Calculated properties

Ag2InGaS4 (I-4) was studied in DFT (r2SCAN), where its κ_ph,a (300 K, r2SCAN BTE) equals 0.84 W/(m K), its lattice thermal cond. κ_latt ∥ b (T = 300 K, r2SCAN, Boltzmann eq.) equals 0.84 W/(m K), its κ_L,c(300 K) from DFT (r2SCAN) + phonon BTE equals 0.73 W/(m K), its mean free path above which phonons carry half of the heat at 300 K (Boltzmann transport, r²SCAN) equals 15.3 nm, its r2SCAN-BTE orientationally averaged lattice thermal conductivity at 300 K in the isotopically pure limit equals 0.81 W/(m K) and its four-phonon scattering fraction for heat-carrying modes at 300 K from the Boltzmann transport equation with r2SCAN equals 35.4 %.
Within DFT (r2SCAN), ZnInGaO4 (R3m, no. 160) is found to have a calculated bandgap energy of 1.7 eV. In experiments on ZnInGaO4 (R-3m), the band gap is 3.5 eV (single crystal).
Within r2SCAN+rVV10, BaSbO2Cl (Cmcm) is found to have a calculated bandgap energy of 3.3 eV.
the (21-30) HfZr surface (P-6m2, no. 187) was studied in DFT (r2SCAN), where its surface energy σ equals 1.9 J/m².